Computed values

Calculations on substitutional N at the O site in a-InGaZnO with In:Ga:Zn = 1:3:2 (O site originally coordinated by Ga (1.89 Å) and three Zn (1.99, 1.99 and 2.00 Å)) with HSE06 (relaxed in HSE06) (remark: a learned potential made the glass; not checked against measurements, and a related check on crystals missed; one site in one model) yield a donor ionization energy (0/+1) of 0.67 eV, a trap depth Ec − Et (-1/0) of 1.24 eV, a trap level Et − Ev (-1/+1) of 1.83 eV, a trap level Et − Ev (0/+1) of 2.12 eV and an acceptor ionization energy (-1/0) of 1.55 eV.